Simulation summary

* CsCuCl₃ (cesium copper trichloride) in C222₁, #20, ε_biax = +1% in the (001) plane, all other strains zero: hybrid DFT (HSE06) calculated minimum direct band gap 0.833 eV; vs lab value: CsCuCl3 (hexagonal, P6122): optical gap = 2.2 eV (film, 298 K, direct, UV-Vis Tauc plot)
* spinel CdIn2O4 in Fd-3m: DFT (r2SCAN) calculated minimum direct band gap 1.457 eV